potassium sodium aluminum hydride K$_{2}$NaAlH$_{5}$ (#12)
functional: DFT-HSE06
calculated least direct gap: 0.74 eV

copper manganese molybdenum oxide CuMnMoO$_{5}$ (#15)
functional: r2SCAN+U
density: 4.67 g/cm³

lithium magnesium manganese arsenide Li$_{2}$Mg$_{2}$Mn$_{3}$As$_{4}$ (#121)
functional: DFT-r2SCAN
density: 3.94 g/cm³
cohesive energy: 3.18 eV/atom

calcium rhenium oxide CaReO$_{3}$ (#62)
functional: DFT-r2SCAN
density: 7.78 g/cm³
cohesive energy: 5.94 eV/atom

RaLaCoTiO$_{6}$ (#148)
functional: r2SCAN+U
formation energy: -2.88 eV/atom

Sr2FeO3Br (P4/nmm)
functional: r2SCAN+U+rVV10
calculated least direct gap: 2.89 eV

Cs$_{2}$Fe(SO$_{4}$)$_{2}$ (#12)
functional: DFT-r2SCAN
density: 3.66 g/cm³
energy above competing phases: 68 meV/atom
cohesive energy: 4.41 eV/atom

rubidium cobalt sulfide RbCoS$_{2}$ (#63)
functional: DFT-r2SCAN
calculated least direct gap: 0.35 eV